K2SrNb6F18 in R-3 by DFT-r2SCAN -> magnitude of the Sr quadrupole coupling constant 0.673 MHz, highest nuclear quadrupole resonance frequency of strontium 0.112 MHz, EFG Vzz (Nb) -17.4 ×10²¹ V/m², EFG asymmetry parameter η at the Nb site 0.07, magnitude of the Nb quadrupole coupling constant 135 MHz, highest nuclear quadrupole resonance frequency of niobium 22.5 MHz